Computed values

tantalum hemicarbide (Ta$_2$C) (P$\bar{3}$m1), vacancy-assisted Sn migration, occupying the Ta lattice site, associated with a missing Ta atom by r²SCAN => magnetic moment of Sn (in the lowest state) 0 μB, relaxation volume (in the lowest state) 2.0 Å³, shortest Sn-Ta distance (in the lowest state) 2.76 Å, shortest Sn-C distance (in the lowest state) 2.98 Å